- Hf3NbO8 in P2/m, uniaxial [010] strain of +1%: PBE ΔE vs. the undeformed cell 1.234 meV/atom, uniaxial normal stress (compression negative) 3.269 GPa
- NbWO5 in I4mm, at 6 GPa: r2SCAN electronic density of states near the Fermi level (within about 0.2 eV) 0.259 states/eV per atom
- Co3F8Zn in P2/m, [010] axis strained by +3%, remaining dimensions unchanged: PET-OMat-S (machine-learned potential) ΔE vs. the undeformed cell 5.845 meV/atom, uniaxial normal stress (compression negative) 4.988 GPa
- Mg3SSe2 in P3m1: PBE (remark: without LO-TO splitting) maximum zone-center phonon frequency (no LO-TO splitting) 350 cm⁻¹
- MoN3W2 in R3, (0001) in-plane biaxial strain of -0.8%: PBE electronic density of states near the Fermi level (within about 0.4 eV) 0.648 states/eV per atom
- Ba3O9Sn2Zr in Cmmm, -2.25% biaxial strain parallel to (001), zero out-of-plane strain: PBE electron band mass 0.32 mₑ
- MnNiP in P-62m: PBE electronic density of states near the Fermi level (within about 0.2 eV) 0.619 states/eV per atom, spin polarisation in the vicinity of the Fermi level -62.35 %, largest on-site spin moment 2.400 μ_B
- Al3InO6 in Cm, (100) in-plane biaxial strain of -1.5%: PBEsol electron band mass 0.34 mₑ
- CdTe2Zn in P3m1, +1.5% biaxial strain parallel to (0001), zero out-of-plane strain: bond-order (force field) (remark: without LO-TO splitting) maximum zone-center phonon frequency (no LO-TO splitting) 219 cm⁻¹
- Cl3Hf in P-31m: LDA ΔEf -1.98 eV per atom; vs experiment: Cl3Hf (phase not stated): formation enthalpy -778 kJ/mol
- MgCd3Zn2Te6 in P3m1, -2% biaxial strain in the (0001) plane: PBEsol+D3 computed Eg 0.93 eV
- AlB2N3 in R32: rVV10 average volume per atom 10.9 Å³/atom
- rock-salt NTi in Fm-3m, (110) in-plane biaxial strain of +2%: PET-OMAD-S (machine-learned potential) (remark: without LO-TO splitting) maximum zone-center phonon frequency (no LO-TO splitting) 524 cm⁻¹
- N6Sc5Y in P2/m: PET-OMAD-S (machine-learned potential) ΔEf -2.03 eV per atom
- AuO6PSn2 in Pmm2: PBE computed Eg 0.24 eV
- Cd2AsI in R3m: PBE c44 1.93 GPa, Poisson's ratio (Voigt–Reuss–Hill average) 0.328
- MgO6P2 in P42/mnm: MACE-MPA-0 (machine-learned potential) average volume per atom 8.2 Å³/atom
- Ag6CoO4 in P63mc: r2SCAN magnetization M 0.29 μB per atom
- Cl3V in R-3, (0001) in-plane biaxial strain of +1%: rVV10 (remark: not the ground state) out-of-plane strain normal to (0001) -0.444 %
- Cu2InO4Sc in P-3m1, (0001) in-plane biaxial strain of -3%: HSE06 computed Eg 2.14 eV
- C3Ge2Sn2V3 in P3m1: MS2 electronic density of states near the Fermi level (within about 0.2 eV) 0.560 states/eV per atom, spin polarisation in the vicinity of the Fermi level 18.26 %, largest on-site spin moment 1.865 μ_B
- NbW3 in Ama2: PBEsol electronic density of states near the Fermi level (within about 0.2 eV) 0.637 states/eV per atom
- Al3BN4 in P-43m: PET-OMat-S (machine-learned potential) average volume per atom 9.4 Å³/atom
- zinc-blende BeO, (111) in-plane biaxial strain of +0.8%: r2SCAN ΔE vs. the undeformed cell 1.332 meV/atom, mean in-plane stress (negative in compression) 4.401 GPa